With HISS, we obtain for H interstitial near the m-HfO₂(001)/a-SiO₂ interface (2.3 Å into the monoclinic HfO2 from interface 2, bonded to 1 O at charge +1, bonded to 2 Hf at charge -1, Fermi level at the VBM of monoclinic HfO2, against H2 molecules) (remark: one site in one model; not checked against measurements) a formation energy (charge 0) of 2.78 eV.
Calculations on CHCCHCHC/Cu(111) with RPBE//rev-vdW-DF2 (remark: the same calculation in rev-vdW-DF2 missed its lab check) yield a formation energy (against CH4(g) and H2(g)) of 9.58 eV.
With HISS, we obtain for interstitial O in amorphous In-Ga oxide (In:Ga = 1:2) (at a site where it rests at charge 0 as a peroxide ion, with O bonded to Ga at 1.88 Å, Ga at 2.12 Å, and O bonded to Ga at 2.00 Å, Ga at 2.01 Å, Fermi level at the conduction band minimum, against ½O2) (remark: a learned potential made the glass; not checked against measurements, and a related check on crystals missed; a single hole may be bound too weakly; one site in one model; includes a lasting rearrangement of the glass) a formation energy (charge -1) of -0.83 eV.
Calculations on an O vacancy near the interface of amorphous Al₂O₃ on the (001) surface of bixbyite In₂O₃ (7.3 Å into the bixbyite In2O3 from interface 1, at a site bonded to 4 In, Fermi level at the VBM of bixbyite In2O3, against O2 molecules) with HSE06 hybrid DFT (remark: one site in one model; not converged with the cell's size; not checked against measurements) yield a formation energy (charge +2) of -1.40 eV.
Calculations on interstitial F in amorphous In-Ga-Zn oxide (In:Ga:Zn = 2:1:2) (at a site where it rests at charge -1 as a fluoride ion, with F bonded to Zn at 2.18 Å, In at 2.30 Å, In at 2.45 Å, Fermi level at the conduction band minimum, against ½F2) with r2SCAN meta-GGA (remark: a learned potential made the glass; not checked against measurements; one site in one model) yield a formation energy (charge -1) of -3.05 eV.
With optB88-vdW//rev-vdW-DF2, we obtain for iPr-amd adsorbed on Co/Si-terminated CoSi2(110) (iPr-amd: N,N'-diisopropylacetamidinate) (remark: the same calculation in rev-vdW-DF2 missed its lab check) a formation energy (against CH4(g), NH3(g) and H2(g)) of 4.86 eV.
Calculations on CCHCH2CHC adsorbed on Ir(111) with rev-vdW-DF2 (remark: this method missed its lab check) yield a formation energy (against CH4(g) and H2(g)) of 3.71 eV.
Calculations on atomic Co adsorbed on Co/Si-terminated CoSi(100) precovered with 15.4 Si per nm² (supercell area of 1.17 nm²) with rev-vdW-DF2 (remark: this method missed its lab check on clean surfaces; the surface itself rearranges; the layer rearranges into a higher form than its reference, and a lower one may exist) yield a formation energy (against Co(s)) of -1.20 eV and a change in adsorption energy from the clean surface (positive if weaker) of -2.32 eV.
With optB88-vdW//rev-vdW-DF2, we obtain for HCO on Ru(0001) in the presence of preadsorbed EtCp (1.9 ligands/nm²) (supercell area of 1.59 nm²) (remark: the same calculation in rev-vdW-DF2 missed its lab check on clean surfaces; an adsorbed state may be short-lived) a formation energy (against CH4(g), H2O(g) and H2(g)) of 1.17 eV.
Calculations on CHCHC/Rh(111) with RPBE//rev-vdW-DF2 (remark: the same calculation in rev-vdW-DF2 missed its lab check) yield a formation energy (against CH4(g) and H2(g)) of 4.23 eV.
Calculations on Cl on O's site in amorphous InGaZnO4 of low density (4.75 g/cm³) (at an O site originally bonded to Ga at 1.83 Å, Zn at 2.00 Å, In at 2.06 Å, Fermi level at the conduction band minimum, against ½Cl2 and ½O2) with HISS (remark: a learned potential made the glass; not checked against measurements; one site in one model) yield a formation energy (charge +1) of 2.18 eV.
Calculations on surface-bound CHCHCHCHCH on aluminum-terminated θ-CuAl₂(001) with rev-vdW-DF2 (remark: this method missed its lab check) yield a formation energy (against CH4(g) and H2(g)) of 5.06 eV.